DFT results

formula & theory & d$_{min}$(adatom–Ir) at the saddle point of the lowest-energy hopping path [angstrom] & elevation above the unadsorbed surface's outermost atom at the activated state of the easiest hop [angstrom] & net Bader charge at the saddle point of the lowest-energy hopping path [e] & unsigned Hirshfeld spin moment of the adatom in the transition state for the easiest hop [μ_B] \\
\hline
isolated Sn adatom on Ir(100) & r²SCAN+rVV10 & 2.62 & 2.24 & 0.69 & 0.00 \\